Calculations on LiPN2 (I-42d) with PBEsol (remark: without LO-TO splitting) yield a highest-frequency Γ mode without LO–TO splitting of 1038 cm⁻¹.
Calculations on Y3Zn2Ga (P4/mmm) with r²SCAN yield a calculated band-gap energy of 0.00 eV.
Calculations on ZrTa2C (Cmmm) with HSE06 yield a calculated band-gap energy of 0.00 eV.
With HSE06, we obtain for LaScPt<sub>2</sub>Zn (I-4m2) (biaxially strained by -3% in the (001) plane) (remark: without LO-TO splitting) a highest-frequency Γ mode without LO–TO splitting of 261 cm⁻¹.
Calculations on wurtzite magnesium telluride (P6<sub>3</sub>mc) ([11-20]–[0001] shear strain: +4.5%) with AM05 yield a calculated E<sub>g</sub>^dir of 2.346 eV. Experimentally, unstrained MgTe (β, wurtzite, P63mc) has a band gap of 3.49 eV (direct).
Calculations on WTiZrSnS<sub>8</sub> (P-1) with LDA yield a D(E) averaged from about 0.4 eV below to about 0.4 eV above E<sub>F</sub> of 0.358 states/eV per atom.
With r2SCAN0, we obtain for Cd<sub>3</sub>Zn<sub>5</sub>S<sub>5</sub>Se<sub>3</sub> (P3m1) a calculated band-gap energy of 3.13 eV.
Calculations on K<sub>2</sub>CuIrH<sub>6</sub> (P-3m1) (biaxially strained by -0.5% in the (0001) plane) with GW (G₀W₀@r2SCAN) yield a calculated band-gap energy of 3.32 eV.
With PBEsol, we obtain for Mg2AuAg (Fm-3m) a ρ(300 K) of 4.6 μΩ·cm.
With HSE06, we obtain for YIn4As5 (I-4m2) an average volume per atom of 29.6 Å³/atom.
Calculations on RbCsMgCl<sub>4</sub> (I4mm) with PBEsol yield a G<sub>VRH</sub> of 9.98 GPa, a Young's modulus (Voigt–Reuss–Hill average) of 25.88 GPa, an elastic constant C<sub>11</sub> of 42.17 GPa, an elastic constant C<sub>12</sub> of 11.11 GPa and an elastic constant C<sub>13</sub> of 11.55 GPa.
With TM, we obtain for Pb<sub>6</sub>S<sub>3</sub>Se<sub>2</sub>Te (C2/m) (remark: doubtful: it includes the strain energy of another functional's geometry) an enthalpy of formation of -0.54 eV atom⁻¹.
Calculations on Ga<sub>3</sub>BNSb<sub>3</sub> (Amm2) with PET-OMAD-S (machine-learned potential) yield a G<sub>VRH</sub> of 36.62 GPa, a Young's modulus (Voigt–Reuss–Hill average) of 93.78 GPa, a ν (Hill average) of 0.281, a polycrystalline P-wave velocity of 4.479 km s⁻¹, a polycrystalline transverse sound velocity of 2.474 km s⁻¹ and a Debye temperature from elastic wave velocities of 298.4 K.
Calculations on InB<sub>2</sub>P<sub>3</sub> (P3m1) with PBEsol yield an enthalpy of formation of -0.08 eV atom⁻¹.
With HSE06, we obtain for Zr<sub>6</sub>Sn<sub>2</sub>O (Fm-3m) an enthalpy of formation of -0.87 eV atom⁻¹.
Calculations on Sc<sub>2</sub>GeS (P6<sub>3</sub>/mmc) with HISS yield an elastic constant C<sub>33</sub> of 193.2 GPa, an elastic constant C<sub>44</sub> of 54.72 GPa, a ν (Hill average) of 0.252, a polycrystalline P-wave velocity of 6.188 km s⁻¹, a polycrystalline transverse sound velocity of 3.561 km s⁻¹ and a Debye temperature from elastic wave velocities of 435.4 K.
With BEEF-vdW, we obtain for Mn<sub>3</sub>FeB<sub>4</sub> (Pm) an average volume per atom of 8.3 Å³/atom.
With r2SCAN+D3(BJ)-ATM, we obtain for MgHfSiO<sub>5</sub> (Cc) a wavenumber of the lowest-lying optical phonon at the Brillouin zone centre (negative if imaginary) of 88.91 cm⁻¹, an average high-frequency dielectric constant of 3.185 and a directionally averaged long-wavelength refractive index of 1.785.
Calculations on K<sub>2</sub>ScTlI<sub>6</sub> (R3) with HISS yield a calculated band-gap energy of 3.64 eV.
With WC, we obtain for TiZrBi (I4/mmm) an average volume per atom of 22.0 Å³/atom.
Calculations on CrB-type zirconium monosilicide (biaxially strained by +1% in the (010) plane) with WC (remark: doubtful) yield a mean Fermi velocity ⟨v<sub>F</sub>⟩ of 4.415 10⁵ m/s.
Calculations on La<sub>2</sub>NiCu (Amm2) with LDA yield an enthalpy of formation of -0.19 eV atom⁻¹.
Calculations on TaMo<sub>4</sub> (R-3m) with OFR2 yield a D(E) averaged from about 0.2 eV below to about 0.2 eV above E<sub>F</sub> of 0.471 states/eV per atom.
With HSE06+D3(BJ), we obtain for Ta<sub>2</sub>NbVS<sub>8</sub> (Pmm2) (remark: doubtful: the cell isn't fully relaxed) an enthalpy of formation of -1.26 eV atom⁻¹.